DFT results

Q: What does HSE06 hybrid DFT give for LiSi2N3 (space group Cmc21)?
A: The E$_{f}$ is -1.23 eV/atom.